harmonic transition-state theory on optB88-vdW//rev-vdW-DF2 run on surface reaction RhCl(CO)2(ads) + Si(ads) → Rh(CO)2(ads) + SiCl(ads) on Rh(211) (remark: the same calculation in rev-vdW-DF2 missed its lab check on barriers; the barrier may be too low, as DFT didn't follow the whole path; a much lower path may exist) finished: log10 of the forward rate constant in s⁻¹ at 200 °C, per site at unit coverages = -3.0, log10 of the forward rate constant in s⁻¹ at 300 °C, per site at unit coverages = -0.3, log10 of the forward rate constant in s⁻¹ at 400 °C, per site at unit coverages = 1.6, log10 of the site-normalized backward rate constant in s⁻¹ at unit coverages, 300 °C = -1.2
harmonic transition-state theory on optB88-vdW//rev-vdW-DF2 run on reaction Mo(CH2CHCH2)Cp(CO)2* → Mo(CH2CHCH)Cp(CO)2* + H* on Mo(110) precovered with 2.9 CH2CHCH2 per nm², slab cell with a surface area of 1.75 nm² (remark: the same calculation in rev-vdW-DF2 missed its lab check on clean surfaces' barriers; the layer rearranges into a higher form than its reference, and a lower one may exist; an adsorbed state may be short-lived; the search may have missed a lower arrangement of the layer; only an estimate, as no saddle converged; may be too fast, as any rise to the separated fragments isn't counted) finished: log₁₀ of the forward rate constant k_f (s⁻¹) at 200 °C = 10.3, log₁₀ of the forward rate constant k_f (s⁻¹) at 300 °C = 10.8, log₁₀ of the forward rate constant k_f (s⁻¹) at 400 °C = 11.1